## SiH on Mo(110), 1.12 nm² of surface per periodic cell
rev-vdW-DF2 results
remark: the surface itself rearranges
work function of the adsorbate-covered surface at 15.2 per nm²: 4.29 eV
layer-averaged Bader charge of the adsorbates at a surface density of 15.2 nm⁻²: -0.11 e

## H-terminated Si(100)-(2×1) (one H per dimer atom), O atom (bonded to 2 Si of the surface) of reacted MoO2Cl2 (split into Cl2HMoO (with H from the slab, on Si) and O (on Si)), coverage = 0.85/nm2
r²SCAN+rVV10 results
remark: other products may be lower
adsorbate–surface O–Si bond length: 1.65 Å
perpendicular height above the outermost heavy atom of the adsorbate-free substrate: 0.6 Å

## lone iridium adatom on suspended monolayer 1H-MoSe2 with one Mo vacancy and its entire first Se coordination shell of six atoms also vacant, as-landed position, N_sheet = 74 with PBC
r²SCAN+rVV10 results
highest occupied level relative to vacuum on the atom side: -5.39 eV
E_LUMO vs. vacuum level on the side with the atom: -5.10 eV

## the aqueous cleavage of the Si-Si bond of SiH2F-SiH3 (a cluster model of silicon) by F⁻, 3 further explicit waters, etchant at 1 mol/L, associative path
ωB97M-V/SMD//B3LYP-D4 results
remark: this method missed its lab check; no saddle was found, so a constrained structure stands in for it
Gibbs energy of activation Δ‡G for TS1 measured from the isolated reactants (formation of the Si-F bond, 25 °C): 30.5 kJ mol⁻¹
ΔG‡ for Si-O bond formation via TS3 measured from the separated reactants at 25 °C: 60.4 kJ mol⁻¹

## gas-phase dissociative ionization e⁻ + RuCp(allyl)(CO) → RuCp(allyl) + CO⁺ + 2 e⁻
B2GP-PLYP-D3(BJ)//ωB97X-D3(BJ) results
remark: not checked against measurements
thermodynamic threshold energy at 0 K: 16.37 eV

## loss of O⁺ from gas-phase WOBr⁺ leaving neutral WBr
ωB97M-V//ωB97X-D3(BJ) results
remark: not checked against measurements
dissociation energy at 0 K: 12.80 eV

## a-InGaZnO (In:Ga:Zn = 3:1:1) with one O atom replaced by N, defect charge state 0, first coordination shell of N: 2 Ga at 1.91 and 1.95 Å, 1 In at 2.24 Å
DFT-r2SCAN results
remark: a learned potential made the glass
net charge on that N (Bader partitioning): -1.13 e

## a-InGaZnO (In:Ga:Zn = 5:1:3), O atom (neighbours Ga at 1.84 Å (which has 4 O), Zn at 2.00 Å (4 O), In at 2.20 Å (6 O), In at 2.44 Å (6 O)), undefected host, quenched structure no. 2, broadening width 1 eV, energies corrected to reproduce the experimental peak in ZnO
LAK with a full core hole on r²SCAN geometries results
remark: such values missed their lab check; a learned potential made the glass
O K-edge onset energy (σ = 0.25 Mb): 532.05 eV
spectral centroid E_c of the oxygen K-edge absorption in the range 528 to 548 eV: 538.32 eV
X-ray absorption peak energy E_p (O K edge, 1st of 3 peaks): 533.6 eV
O K-edge XAS peak position (peak 2 of 3): 537.3 eV
O K-edge absorption peak energy (3rd of 3 peaks): 547.1 eV

## a-InGaZnO (In:Ga:Zn = 2:1:2), Zn atom (bonded to 4 O; 3.50 Å from the defect) at an O vacancy holding one H (charge +1; as H on metal; the missing O was bonded to 2 In and 2 Zn; nearest metals Zn at 1.8 Å, Zn at 1.9 Å, In at 2.2 Å, In at 2.6 Å and Ga at 3.4 Å)
DFT-r2SCAN results
remark: not checked against measurements; a learned potential made the glass; without the cell's charged background, about 0.2 eV higher per unit of positive charge; with the core hole its sign may differ
Zn 1s XPS binding energy shift (initial-state approximation) referenced to the mean of all Zn sites in the defect-free film: -0.11 eV
Zn 1s BE shift (initial state only, same atom, defective minus pristine): -0.07 eV

## amorphous In-Ga-Zn oxide (In:Ga:Zn = 3:1:2), O atom (bonded to 2 In and 1 Zn; to 2 In and 2 Zn without the defect; 2.47 Å from the defect) at interstitial H (charge +1; as a hydroxyl; nearest metals Zn at 2.5 Å, In at 2.5 Å, Zn at 2.7 Å, In at 2.8 Å and Ga at 3.5 Å)
DFT-r2SCAN results
remark: such values missed their lab check; a learned potential made the glass; includes a lasting rearrangement of the glass
¹⁷O quadrupolar coupling constant C_Q: 5.83 MHz
asymmetry η_Q of the quadrupole coupling tensor: 0.08

## hydroxylated monoclinic HfO2(001), with 7.6 bridging OH per nm², after replacing 3.8 OH per nm² by Br, reaction OH(surface) + HBr(g) → Br(surface) + H2O(g), 1.05 nm² cell
rev-vdW-DF2//r²SCAN+rVV10 results
remark: not checked against measurements
mean reaction energy between zero coverage and this coverage: -0.01 eV
avg. reaction energy, initial coverage 1.9 nm⁻², final coverage as stated: -0.01 eV

## C1 Ta2 in P-3m1, Si dissolved, chemical potentials bounded by the elemental phases or spontaneous vacancy formation, competing compounds not considered
DFT-r2SCAN results
remark: this method missed its lab check
equilibrium activation energy Q for diffusion via Ta vacancies in the Ta-rich limit, measured from its lowest-energy site: 9.17 eV
equilibrium E_a for Ta-vacancy-assisted diffusion from the ground-state site, C-rich: 6.94 eV

## gaseous GaMeF2, name: difluoro(methyl)gallium
CCSD(T)//ωB97X-D3(BJ) results
IE_v: 12.37 eV

## gaseous Ir(EtCp)(CO), name: carbonyl(ethylcyclopentadienyl)iridium
B2GP-PLYP-D3(BJ)//ωB97X-D3(BJ) results
remark: the singlet is spin-contaminated, so the true gap may differ much; a ground state's spin is unsure
E(singlet) − E(triplet): 0.00 eV

## near-interface oxygen vacancy in a-Al2O3/a-InGaZn4O7, 3.0 Å from interface 2 in a-Al2O3, coordinated by 3 Al
HISS results
remark: one site in one model; a metastable level in HSE06; the same calculation in HSE06 missed its lab check
(+1/0) charge transition level above the a-InGaZn4O7 VBM: 3.20 eV

## EtNH2 adsorbed on bare Co(0001), coverage 1.19 per nm², intact
rev-vdW-DF2 results
remark: the same calculation in r2SCAN+rVV10 missed its lab check
E_ad (negative values indicate attraction to the surface): -1.11 eV

## a free-standing (101) film of 5 cation layers cut from tetragonal (P42/nmc) Hf0.5Zr0.5O2, indexed on a 3.6 × 3.6 × 5.2 Å cell, Hf and Zr in alternate planes, with 1 H2O taken up on each face per 45 Å² cell
r²SCAN on r²SCAN+rVV10 geometries results
remark: not checked against measurements; sensitive to the arrangement of H
unsigned vacuum potential jump ΔV_vac between opposite faces: 0.04 eV

## Hf1 N1 in Fm-3m, vacancy-mediated manganese diffusion, N-substitutional, in a pair with V_N, rich limits at Δμ_i = 0 or zero vacancy formation energy, whichever is reached first, without other compounds
RPBE on r²SCAN geometries results
remark: the same calculation in r2SCAN missed its lab check; diffusion in real samples may be far faster
activation energy for diffusion including vacancy formation in the hafnium-rich limit: 2.06 eV
activation energy for diffusion including vacancy formation in the nitrogen-rich limit: 2.82 eV

## additional barium atom in the amorphous SiO2 matrix, midgap Fermi level
r²SCAN+rVV10 on r²SCAN geometries results
remark: not checked against measurements; a learned potential made the glass
minimum-energy charge state q: 2 e

## the reaction CH3CNCH3* + O* → CH3NCCH2* + OH* on Ru(10-11)
r²SCAN+rVV10//rev-vdW-DF2 results
remark: the same calculation in rev-vdW-DF2 missed its lab check
activation energy E_a (reference: reactants adsorbed separately): 1.19 eV

## a 5-atom Ti cluster on Al(111), lowest flat-lying form
r²SCAN+rVV10 results
remark: the program warned about an electronic state
r_min(Ti-Ti) within the cluster: 2.51 Å
shortest bond length to surface Al: 2.62 Å
cluster-projected net spin moment, Hirshfeld scheme: 0.0 μB
E_adh (vs. isolated cluster at its as-adsorbed geometry, positive if bound): 12.46 eV

## gaseous GeMe3(tBu), name: (tert-butyl)trimethylgermane
binary-encounter-Bethe (BEB) theory on Hartree-Fock orbitals with an ωB97M-V threshold results
remark: not checked against measurements
total cross section for ionization by electron impact at 70 eV: 22.9 Å²
total cross section for ionization by electron impact at 100 eV: 22.1 Å²
total cross section for ionization by electron impact at 200 eV: 17.3 Å²
total cross section for ionization by electron impact at 500 eV: 9.99 Å²
total cross section for ionization by electron impact at 1000 eV: 6.02 Å²

## B2 Lu1 Ru1 in Pnma, r2SCAN-optimized geometry with lattice parameters b < a < c
PBEsol + Boltzmann transport with a constant mean free path results
remark: the same calculation in r2SCAN missed its lab check
ordinary Hall coefficient for B ∥ a and ω_cτ ≪ 1 at 295 K (R_H < 0 for electrons): 3.65 ×10⁻¹⁰ m³/C
ordinary Hall coefficient R_0 at 295 K in a weak field parallel to b (negative for electron-like carriers): 5.20 ×10⁻¹⁰ m³/C
R_H (ordinary, B → 0, B ∥ c, T = 295 K, negative if electron-like): 2.32 ×10⁻¹⁰ m³/C
ordinary R_H at 295 K (low-field limit, directional average, negative if electron-like): 3.72 ×10⁻¹⁰ m³/C

## P21/c-phase HfO2 with 12.5% of cation sites Y, 6.25% of cation sites Ti and 3.12% of O sites vacant to compensate charge, σ = 0, single SQS configuration, Hf26Y4Ti2O62
DFT-HSE06 results
remark: not checked against measurements
shortest lattice parameter of the pseudocubic cell: 5.174 Å
intermediate edge length of the pseudocubic cell: 5.195 Å
longest pseudocubic lattice constant: 5.310 Å

## one Al atom on free-standing monolayer 1H-WSe2 with two Se vacancies, one in each face and as close as they can be
rev-vdW-DF2 on r²SCAN+rVV10 geometries results
remark: not checked against measurements; assumes that the spin changes freely
penetration barrier through the sheet from the landing site: 1.84 eV

## amorphous Al2O3 surface with OH at an areal density of 7.2 nm⁻², surface Al atom (bonded to 4 O, and to O of the adsorbate; 2.4 Å below the adsorbate-free surface's top heavy atom) beside reacted atomic O (turned into HO2 (with OH from the slab, on Al)), coverage = 0.90/nm2
HSE06 ΔSCF on r²SCAN+rVV10 geometries results
remark: one small patch, and a learned potential made the glass; the surface is metastable, as it has a lower form; its calibration, in a metal, may not carry over; other products may be lower
Al 2p3/2 binding energy (referenced to the vacuum level of the adsorbate-free surface, calibrated to one measured line): 79.85 eV

## a-InGaZnO (In:Ga:Zn = 1:1:2), O atom (neighbours Zn at 1.88 Å (which has 3 O), Zn at 1.95 Å (4 O), In at 2.17 Å (6 O); H at 2.28 Å; 2.28 Å from the defect) with the most spin in its sphere at interstitial H (charge 0; as H on metal; nearest metals Zn at 1.7 Å, Zn at 2.0 Å, Ga at 2.6 Å, Ga at 3.3 Å and In at 3.3 Å)
HSE06 on r²SCAN geometries results
remark: a learned potential made the glass; the structure isn't a minimum in HSE06; this form is never the stable one in HSE06
site-projected s spin magnetisation (PAW sphere): 0.006 electrons
l = 1 projected spin population in the atom's PAW augmentation sphere: 0.294 electrons

## rutile TiO2 supercell (8 formula units) with 1 Ge substituting for Ti, fully strained epitaxial (101) film on MoO2, P1 phase, ideal rutile axes, monodomain, T = 0 K, fixed strain
DFT (LDA) results
remark: the same calculation in r2SCAN+rVV10 missed its lab check; the cell is polar, so this may be a frozen ferroelectric's response; undoped rutile TiO2 comes out much too soft
out-of-plane dielectric constant between fields of ±1 MV/cm: 107
field-induced polarization perpendicular to the film at 1 MV/cm, for the stiffer field polarity: 8.99 μC/cm²
out-of-plane energy storage density at 1 MV/cm (stiffer polarity): 4.41 J/cm³

## reconstructed fluorinated monoclinic ZrO2(-111) surface bearing F, after adsorption of 4.5 HF/nm², reaction HF(g) → HF(surface, split or whole), simulation cell with a 1.33 nm² cross-section parallel to the surface
r²SCAN+rVV10 results
remark: not checked against measurements; a rebuilt layer, which a real surface needn't reach
mean reaction energy between zero coverage and this coverage: -1.07 eV
avg. reaction energy, initial coverage 3.0 nm⁻², final coverage as stated: -1.26 eV

## adsorbed Au adatom on a free-standing single puckered layer of GeS
r²SCAN+rVV10 with spin–orbit coupling results
remark: such values missed their lab check
(+1/0) level relative to the valence band maximum: 0.76 eV
(+1/0) level's depth below the conduction band minimum: 1.20 eV
vacuum-referenced (+1/0) charge transition level: -4.58 eV
(0/-1) level relative to the valence band maximum: 1.34 eV
(0/-1) level's depth below the conduction band minimum: 0.61 eV
vacuum-referenced (0/-1) charge transition level: -3.99 eV

## transition-state structure for vapor-phase formation of NH2SiH2NHSiH2NH2 from NH3 and cyclo-(NHSiH2NHSiH2), singlet path; second reactant: a molecular model of a silazane ring of two Si; surface modeled: silicon nitride
ωB97X-D3(BJ) results
Si···N separation in the nascent bond: 1.88 Å
Mayer bond order of the incipient Si···N bond: 0.76

## B-O bond cleavage in [BF2(OH)-OH]⁻ by HF in aqueous solution, 3 additional explicit water molecules, 1 M etchant, dissociative pathway
DLPNO-CCSD(T)/CBS//B3LYP-D4 plus ωB97M-V/SMD solvation results
remark: this method missed its lab check; the change with temperature is unreliable; rough, as its top isn't a saddle
log10 of the pseudo-first-order Eyring rate constant per bond in s⁻¹ at 80 °C and 1 mol/L etchant: 2.5